Compound, Symmetry, Functional, "E_g (HSE06, freestanding monolayer) [eV]"
AlSi12C12NH, P-3m1, "the single-layer tool (HSE06, on r2SCAN+rVV10's structure)", 1.02